[RPBE] TiSi2 (Strukturbericht C54), (011) twin boundary, Mg on Ti site, one solute atom per 1.13 nm², with a the shortest axis and c the longest (remark: not checked against measurements): energy change on moving the solute from a substitutional site in bulk TiSi2 to the most stable segregation site = -0.64 eV
[DFT (r2SCAN)] B substituting for Si at the metastable form of the coincidence interface of C54 TiSi2(001) with N-terminated wurtzite AlN(000-1), substituting for Si 0.6 Å from the interface plane, one solute atom per 0.79 nm², matched at 4:9 surface cells, rotated by 0.1°, AlN strained by 2.5% and 1.9%, with a the shortest axis and c the longest (remark: not checked against measurements; an idealized interface, with no sites tried inside the AlN; the clean interface may be only metastable): segregation energy relative to a substitutional site in bulk TiSi2 (negative = favorable segregation) = -1.24 eV
[DFT (r2SCAN)] Al substituting for Ti at the coincidence interface of C54 TiSi2(001) with Si-terminated 3C-SiC(111), substituting for Ti 1.2 Å from the interface plane, one solute atom per 0.59 nm², matched at 3:7 surface cells, rotated by 10.7°, SiC strained by 1.6% and 1%, with a the shortest axis and c the longest (remark: not checked against measurements; an idealized interface, with no sites tried inside the SiC): segregation energy relative to a substitutional site in bulk TiSi2 (negative = favorable segregation) = -1.27 eV
[DFT (r2SCAN)] As substituting for Si at the coincidence interface of C54 TiSi2(001) with bcc Ta(110), one solute atom per 1.18 nm², matched at 6:15 surface cells, rotated by 10.7°, Ta strained by 1.6% and 0.2%, with a the shortest axis and c the longest (remark: not checked against measurements; an idealized interface, with no sites tried inside the Ta): energy change on moving the solute from a substitutional site in bulk TiSi2 to the most stable segregation site = -0.36 eV
[r2SCAN+rVV10] Si substituting for Ti at the coincidence interface of C54 TiSi2(001) with two sheets of graphene, one antisite atom per 0.59 nm², matched at 1:4 surface cells, rotated by 0.1°, graphene strained by -2.8% and -3.4%, with a the shortest axis and c the longest (remark: not checked against measurements; an idealized interface, with no sites tried inside the graphene; the antisite atom relaxes over 1 Å off that site): energy change on moving the solute from a substitutional site in bulk TiSi2 to the most stable segregation site = -2.68 eV
[DFT (r2SCAN)] Cl substituting for Si at the coincidence interface of C54 TiSi2(001) with Ti-terminated TiN(111), substituting for Si 3.3 Å from the interface plane, one solute atom per 1.38 nm², matched at 7:19 surface cells, rotated by 4.2°, TiN strained by -3.1% and -3.6%, with a the shortest axis and c the longest (remark: not checked against measurements; an idealized interface, with no sites tried inside the TiN; may not be fully relaxed; the host has moments that may be an artifact; the interface was relaxed in a higher electronic state): segregation energy relative to a substitutional site in bulk TiSi2 (negative = favorable segregation) = -0.90 eV
[DFT-PBEsol] substitutional Si on the Ti site at the coherent C54 TiSi2(001)/O-terminated α-quartz SiO2(0001) interface, one antisite atom per 0.59 nm², matched at 1:1 surface cells, rotated by 0.1°, SiO2 strained by -2.9% and -3.4%, with a the shortest axis and c the longest (remark: not checked against measurements; an idealized interface, with no sites tried inside the SiO2; the antisite atom relaxes over 1 Å off that site): energy change on moving the solute from a substitutional site in bulk TiSi2 to the most stable segregation site = -2.99 eV